Simulation summary

r2SCAN predicts that tetragonal YSc15Zr4 (P4/mmm) has a largest sphere-integrated spin magnetic moment of 0.55 μB.
r2SCAN gives hexagonal La3Y (P-6m2) a worst-axis resistivity scaling figure of merit ρ_0 × λ of 20.5 ×10⁻¹⁶ Ω m².
r2SCAN+rVV10 predicts that triclinic RbKSnS3 (P-1) has a number of electrons in occupied 4p states per Rb atom of 6.0, an occupied Rb 4p band centre relative to the VBM of -9.72 eV, a number of electrons in occupied 3p states per K atom of 6.0, an occupied K 3p band centre relative to the VBM of -12.55 eV, a number of electrons in occupied 5s states per Sn atom of 1.1 and an occupied Sn 5s band centre relative to the VBM of -7.73 eV.
r2SCAN predicts that Ti2WPd (P4/mmm) has an interband contribution to ε_2 at 3 eV of 14 and an interband contribution to ε_2 at 5 eV of 12.
r2SCAN predicts that orthorhombic Ca3Ag3In8 (Immm) has a number of electrons in occupied 4d states per Ag atom of 9.8, a band center ε_4d − E_F of occupied Ag states of -5.09 eV, a number of electrons in occupied 5s states per In atom of 1.2, a band center ε_5s − E_F of occupied In states of -5.80 eV, a number of electrons in occupied 5p states per In atom of 2.5 and a band center ε_5p − E_F of occupied In states of -2.76 eV.
r2SCAN gives rhombohedral Y2Th (R-3m) a plasma frequency of 4.05 eV, an RMS Fermi velocity of 4.34 ×10⁵ m/s, a product of electrical resistivity ρ and carrier mean free path λ of 13.7 ×10⁻¹⁶ Ω m², a lowest free-carrier plasma energy of 3.48 eV, a plasma frequency along the direction where it is highest of 4.30 eV and a best-axis ρλ of 12.3 ×10⁻¹⁶ Ω m².
r2SCAN predicts that Ba2Pd3ZnGe4 (P-4m2) has a number of electrons in occupied 5p states per Ba atom of 6.0, a band center ε_5p − E_F of occupied Ba states of -13.16 eV, a number of electrons in occupied 4d states per Pd atom of 9.3, a band center ε_4d − E_F of occupied Pd states of -3.26 eV, a number of electrons in occupied 3d states per Zn atom of 10 and a band center ε_3d − E_F of occupied Zn states of -7.35 eV.
r2SCAN predicts that tetragonal Ca2IrPt3Sn4 (P-4m2) has a small-sphere absorption in water over the 400–700 nm range of 26 μm²/μm³ and a small-sphere absorption in water over the 700–1350 nm range of 5.1 μm²/μm³.
r2SCAN gives Rh3Pt4Zn2 (C2/m) an elastic stiffness C44 of 115 GPa, an elastic stiffness C55 of 72.1 GPa, an elastic stiffness C66 of 112 GPa, an elastic stiffness C15 of 10.8 GPa, an elastic stiffness C25 of 3.7 GPa and an elastic stiffness C35 of -23.0 GPa.
r2SCAN predicts that orthorhombic ZnInCrSe4 (Imma) has an antiferromagnetic ordering temperature of 61 K, a mean-field transition temperature T_MF of 117 K, a paramagnetic Curie–Weiss temperature of 42 K, a total magnon bandwidth W_mag of 40 meV, a maximum magnon velocity of 5.4 km/s and a minimum spin-wave velocity of 2.2 km/s.
r2SCAN predicts that rhombohedral HfVMn4 (R3m) has a small-sphere absorption in water over the 400–700 nm range of 12 μm²/μm³ and a small-sphere absorption in water over the 700–1350 nm range of 4.4 μm²/μm³.
r2SCAN gives orthorhombic La2Co2In (Immm) a magnetic moment of 0.0 μB per atom.
r2SCAN shifted to the HSE06 gap + SOC gives tetragonal Sr5Te4Se (I4/mmm) a n_⊥c (λ = 589 nm) of 2.47 and a real part of the refractive index for E ∥ c at 589 nm of 2.46.
r2SCAN gives La4C2N5 (C2/m) a calculated electronic band gap of 0.0 eV.
r2SCAN gives ScOsB2 (Pnma) a D(E_F) with spin-orbit interaction of 0.28 per eV per atom and an E_coh with spin-orbit coupling of 6.78 eV/atom.
HSE06 gives rhombohedral Gd6TeO12 (R-3) a calculated direct gap E_g^dir of 4.61 eV and a calculated band gap with SOC of 4.46 eV.
r2SCAN predicts that Ca2AuGa5 (Cmcm) (remark: metallic, and in good metals electrons carry most of the heat) has a bulk-to-shear modulus ratio of 1.81, a speed of sound (longitudinal) of 4.13 km/s, a transverse sound velocity of 2.33 km/s, an average acoustic velocity of 2.59 km/s, a Debye temperature T_D of 283 K and a glass limit of κ_lat of 0.66 W m⁻¹ K⁻¹.
HSE06 gives monoclinic K2CeO3 (C2/m) a calculated electronic band gap of 4.2 eV.
HSE06 gives tetragonal Nb4Ni5Sn5 (I-4) a calculated electronic band gap of 0.7 eV.
r2SCAN gives La2MgHf (P4/mmm) a reflectivity at 450 nm of 61 %, a reflectivity at 550 nm of 68 %, a reflectivity at 633 nm of 71 % and a reflectivity at 650 nm of 71 %.
r2SCAN gives tetragonal La2MnIn8 (P4/mmm) a largest sphere-integrated spin magnetic moment of 3.84 μB.
r2SCAN+rVV10 gives orthorhombic Ca4PbBiF (Cmcm) an EFG V_zz (Pb) of -7.77 ×10²¹ V/m², a η_Q(Pb) of 0.78, an EFG V_zz (Bi) of 4.26 ×10²¹ V/m², a η_Q(Bi) of 0.55, a magnitude of the Bi quadrupole coupling constant of 43.4 MHz and a position of the highest-frequency peak in the bismuth NQR spectrum of 7.06 MHz.
r2SCAN predicts that tetragonal Pd4PtIn5 (P4/mmm) has a worst-axis resistivity scaling figure of merit ρ_0 × λ of 11.5 ×10⁻¹⁶ Ω m².
r2SCAN predicts that Sr3V5S11 (C2/c) has a saturation magnetisation μ_0M_s of 0.21 T.
r2SCAN+rVV10 predicts that triclinic TlInP2S6 (P-1) has an electron effective mass m_n* (density of states) of 1.4 m0, a N_C (300 K) of 4.4e+19 per cm³, an E_CB2 − E_CB1 of 0.13 eV, a hole eff. mass of 1.2 m0, a hole density-of-states effective mass of 1.4 m0 and an effective density of states for holes at room temperature of 4.4e+19 per cm³.
r2SCAN gives monoclinic KEu2Si4O10F (P21/c) an EFG V_zz (K) of -0.86 ×10²¹ V/m², a η_Q(K) of 0.25, a magnitude of the K quadrupole coupling constant of 1.25 MHz, a position of the highest-frequency peak in the potassium NQR spectrum of 0.631 MHz, an EFG V_zz (F) of -1.86 ×10²¹ V/m² and a η_Q(F) of 0.32.
r2SCAN+rVV10 predicts that monoclinic Tl3ThCl7 (Cm) has a Th–Cl nearest-neighbor distance of 2.71 Å and a Tl–Cl nearest-neighbor distance of 3.07 Å.
r2SCAN gives monoclinic Co3GaSn5 (C2/m) a number of electrons in occupied 5s states per Sn atom of 1.5, a band center ε_5s − E_F of occupied Sn states of -7.12 eV, a number of electrons in occupied 5p states per Sn atom of 2.5 and a band center ε_5p − E_F of occupied Sn states of -3.07 eV.
r2SCAN+rVV10 predicts that tetragonal Tl4SeCl2 (I-42d) has a calculated direct band gap with SOC of 1.34 eV.
r2SCAN predicts that tetragonal Sc2Mg2Ni (I4/mmm) has an unscreened Drude plasma energy of 4.38 eV, a minimum unscreened plasma energy over polarizations of 2.80 eV, an energy of the lowest-lying plasmon of 12.46 eV, a −ε′/ε″ (633 nm) of 0.37, a solar absorptivity of the opaque material of 38 % and a light transmittance τ_v of a 10 nm layer of 29 %.
r2SCAN predicts that La7NiPt4 (Cm) has an elastic stiffness C46 of 0.7 GPa.
r2SCAN+rVV10 predicts that Gd2O2ICl (P4mm) has a magnitude of the Gd spin magnetic moment with spin-orbit coupling of 6.82 μB.